DFT results

crystal, symmetry, case, functional, remark, E_f [eV]
Ta6NbMo, "Cmmm, #65", "neutral niobium antisite on the tantalum site (next to 8 Ta), supercell size: 32 atoms, reference: pure elements", r2SCAN, -, 0.0
Hf3ZrS2Se6, "P3m1, #156", "neutral selenium vacancy (site 6 of 6), supercell size: 36 atoms, reference: pure elements", vdW-DF3-opt2, doubtful: it includes the strain energy of another functional's geometry, 3.1
UCu2P2O10, "C2/m, #12", "neutral oxygen vacancy (site 1 of 4), supercell size: 30 atoms, reference: pure elements", PBEsol, -, 3.4
Y8Sb3PTe4, R-3m, "neutral Sb vacancy, 32-atom cell, from the pure elements", r2SCAN, -, 3.7
Ta5Rh, "Cmmm, #65", "neutral tantalum vacancy (next to 4 Rh and 4 Ta), 36-atom supercell, Ta-rich conditions", r2SCAN, -, 3.1
Sc2NiIn, "P4/mmm, #123", "neutral native scandium interstitial, supercell size: 32 atoms, reference: pure elements", r2SCAN, -, 3.4
Sr3CaSn4O12, "Pm, #6", "neutral oxygen vacancy (site 2 of 8), supercell size: 40 atoms, reference: pure elements", r²SCAN+D3(BJ), -, 4.9
MgZn6Ga2, "Immm, #71", "neutral native gallium interstitial, supercell size: 27 atoms, reference: pure elements", PET-OMat-S (machine-learned potential), -, 0.4
Sc5Ir3, P63/mcm, "neutral Sc-on-Ir antisite, 32-atom cell, Sc-rich", HSE06, doubtful: it includes the strain energy of another functional's geometry, 1.1
TiW2NbSe8, "P-6m2, #187", "neutral tungsten vacancy, supercell size: 36 atoms, reference: pure elements", PET-MAD-S 1.6 (machine-learned potential), doubtful: it includes the strain energy of another functional's geometry, 4.2
Ni5InTe, "P4/mmm, #123", "neutral nickel vacancy (12-fold site), supercell size: 28 atoms, reference: pure elements", TM, doubtful: it includes the strain energy of another functional's geometry, 1.0
HfTi5Nb2N8, "I4/mmm, #139", "neutral niobium vacancy, supercell size: 32 atoms, reference: pure elements", PET-MAD-S 1.6 (machine-learned potential), -, 1.6
Cd4Zn3S6Se, R3m, "neutral S vacancy (site 6 of 6), 42-atom cell, from the pure elements", HSE06, -, 2.9
HfTiGe2O8, "Imm2, #44", "neutral germanium vacancy (site 1 of 2), supercell size: 24 atoms, reference: pure elements", PBEsol, doubtful, 10.8
RbBeI3, "C2/m, #12", "neutral xenon at an interstitial site, supercell size: 30 atoms, reference: pure elements", LDA, doubtful: it includes the strain energy of another functional's geometry, 0.2
PtAs, "P-3m1, #164", "neutral arsenic vacancy, 36-atom supercell, As-rich conditions", r²SCAN+SOC, doubtful: it includes the strain energy of another functional's geometry, 3.1
ScAgH4Cr2O10, "P-1, #2", "neutral oxygen vacancy (site 3 of 5), supercell size: 36 atoms, reference: pure elements", PBEsol, -, 2.3
Ti3TaRu3Co, "P4mm, #99", "neutral titanium vacancy (site 3 of 3), supercell size: 32 atoms, reference: pure elements", PBEsol, -, 3.7
Pb7Bi4Se13, "P-1, #2", "neutral copper at an interstitial site, supercell size: 48 atoms, reference: pure elements", r²SCAN+rVV10, doubtful: it includes the strain energy of another functional's geometry, 1.1
Hf2PdAl3, "P6_3/mmc, #194", "neutral palladium antisite on the aluminum site, supercell size: 36 atoms, reference: pure elements", PBEsol, -, -0.4
Mg2IrAl3, "R-3m, #166", "neutral hydrogen at an interstitial site, supercell size: 24 atoms, reference: pure elements", PET-MAD-S 1.6 (machine-learned potential), -, 0.5
SrZn2F6, "P-31m, #162", "neutral zinc vacancy, supercell size: 27 atoms, reference: pure elements", r²SCAN+D4, -, 8.8
HfRhP, "P31m, #157", "neutral rhodium antisite on the hafnium site, supercell size: 27 atoms, reference: pure elements", r2SCAN, -, 2.4
MgPb3S2Se2, "Pmm2, #25", "neutral selenium vacancy (site 1 of 2), supercell size: 32 atoms, reference: pure elements", PBEsol, -, 2.2